HSE06 predicts that the Be–Ge complex (Be_{Si}–Ge_{Si}) in 4H-silicon carbide in #186 (4H polytype, charge -1, spin 1/2, on the hexagonal site of Si and the hexagonal site of Si, about C1 symmetry, nucleus: C with 1 Be at 1.83 Å, 2 Si at 1.84 Å and 1 Ge at 1.94 Å, 3.11 Å from the atom with the most spin) has a ¹³C hyperfine tensor eigenvalue with the smallest absolute value of 13.6 MHz, a ¹³C hyperfine tensor eigenvalue with the second-largest absolute value of 13.8 MHz, a ¹³C hyperfine tensor eigenvalue with the largest absolute value of 39.5 MHz and a core-polarization correction to the ¹³C Fermi-contact hyperfine coupling of -9.35 MHz. HSE06 gives the S–S complex (S_{C}–S_{C}) in cubic carbon (C) in #227 (charge +1, spin 1/2, about C2h symmetry, nucleus: C with 3 C at 1.51 to 1.55 Å and 1 S at 1.73 Å, 1.73 Å from the atom with the most spin, mean of 4 alike) a ¹³C hyperfine tensor eigenvalue with the smallest absolute value of 96.0 MHz, a ¹³C hyperfine tensor eigenvalue with the second-largest absolute value of 97.1 MHz, a ¹³C hyperfine tensor eigenvalue with the largest absolute value of 126 MHz and a core-polarization correction to the ¹³C Fermi-contact hyperfine coupling of -8.68 MHz.